With DFT (r2SCAN), we obtain for C on N's site next to Hf on Al's site in wurtzite AlN (P63mc) (charge 0, atom: Al with 3 N at 1.90 to 1.91 Å and 1 C at 1.92 Å, 1.9 Å from the defect) a ground-state Bader charge of Al of 2.37 e and a change in Al Bader charge relative to the perfect crystal of -0.03 e.
Calculations on an Al atom (bonded to 3 C, and to O of the surface) of intact adsorbed Al2Me6 on hydroxylated α-Al<sub>2</sub>O<sub>3</sub> (0001) facet with bridge-bonded OH at a surface concentration of 15.3/nm² (at a coverage of 0.73/nm²) with r²SCAN on r²SCAN+rVV10 geometries (remark: partly dissociated, with a bond stretched by over 18%) yield a ground-state Bader charge of Al of 2.33 e, a Bader charge of Al with the core hole (hole charge included) of 2.42 e and a gain in QTAIM electron population of the adsorbate due to the core hole (exaggerates the charge transfer) of 0.16.